Computed values

Q: What does r2SCAN give for HfPd₆In₅ (Cmmm, #65)?
A: The shear modulus is 35.2 GPa, the modulus of elasticity is 97.2 GPa, the Poisson's ratio is 0.38, the crystallographic density Dx is 11 g/cc, the modulus of hydrostatic compression is 134 GPa and the universal anisotropy index A^U is 1.9.

Q: What does r2SCAN+U+rVV10 give for Co(NH₃)₂Cl₂ (C2/m, #12)?
A: The shear modulus is 12.1 GPa, the modulus of elasticity is 31.7 GPa, the Poisson's ratio is 0.31, the crystallographic density Dx is 2.33 g/cc, the modulus of hydrostatic compression is 26.8 GPa and the universal anisotropy index A^U is 0.71.
Experiment gives Co(NH3)2Cl2 (β) a density of 2.073 g/cm³.

Task: estimate the r2SCAN result for SrRh₄Zn₈ (I4/mmm, #139).
Answer: shear modulus 49.3 GPa, modulus of elasticity 130 GPa, Poisson's ratio 0.31, crystallographic density Dx 8.29 g/cc, modulus of hydrostatic compression 116 GPa and universal anisotropy index A^U 1.0

Task: estimate the r2SCAN result for Ge₂ON₂ (Imm2, #44).
Answer: shear modulus 59.1 GPa, modulus of elasticity 144 GPa, Poisson's ratio 0.22, crystallographic density Dx 4.56 g/cc, modulus of hydrostatic compression 78.3 GPa and universal anisotropy index A^U 2.7

Task: estimate the r2SCAN result for Cs₂Li₂GeO₄ (P1̄, #2).
Answer: shear modulus 20.2 GPa, modulus of elasticity 51.7 GPa, Poisson's ratio 0.28, crystallographic density Dx 4.59 g/cc, modulus of hydrostatic compression 36.2 GPa and universal anisotropy index A^U 1.5

Task: estimate the r2SCAN+U result for Ca3Ni2Si4O14 (C2/c).
Answer: shear modulus 46.7 GPa, modulus of elasticity 122 GPa, Poisson's ratio 0.31, crystallographic density Dx 3.63 g/cc, modulus of hydrostatic compression 105 GPa and universal anisotropy index A^U 0.80

Q: What does r2SCAN give for Sc₂Mg₂AgAu₂Zn (P4̄m2, #115)?
A: The shear modulus is 36.8 GPa, the modulus of elasticity is 97.5 GPa, the Poisson's ratio is 0.32, the crystallographic density Dx is 8.04 g/cc, the modulus of hydrostatic compression is 92.0 GPa and the universal anisotropy index A^U is 1.6.

Q: What does r2SCAN give for Y₄Ga₃Si (Pmm2, #25)?
A: The shear modulus is 54.0 GPa, the modulus of elasticity is 131 GPa, the Poisson's ratio is 0.22, the crystallographic density Dx is 5.27 g/cc, the modulus of hydrostatic compression is 77.0 GPa and the universal anisotropy index A^U is 0.30.

Q: What does r2SCAN give for Co₃RuGa₄ (Pmmm, #47)?
A: The shear modulus is 100 GPa, the modulus of elasticity is 253 GPa, the Poisson's ratio is 0.26, the crystallographic density Dx is 9.46 g/cc, the modulus of hydrostatic compression is 179 GPa and the universal anisotropy index A^U is 0.22.

Q: What does r2SCAN give for ZrSiSb2 (Pm)?
A: The shear modulus is 61.0 GPa, the modulus of elasticity is 149 GPa, the Poisson's ratio is 0.22, the crystallographic density Dx is 6.70 g/cc, the modulus of hydrostatic compression is 88.5 GPa and the universal anisotropy index A^U is 0.53.

Task: estimate the r2SCAN result for VCr5Ir6 (Immm).
Answer: shear modulus 135 GPa, modulus of elasticity 340 GPa, Poisson's ratio 0.26, crystallographic density Dx 14.9 g/cc, modulus of hydrostatic compression 239 GPa and universal anisotropy index A^U 0.86

Q: What does r2SCAN give for NbWB₃ (Cmcm, #63)?
A: The shear modulus is 220 GPa, the modulus of elasticity is 537 GPa, the Poisson's ratio is 0.22, the crystallographic density Dx is 10.6 g/cc, the modulus of hydrostatic compression is 323 GPa and the universal anisotropy index A^U is 0.16.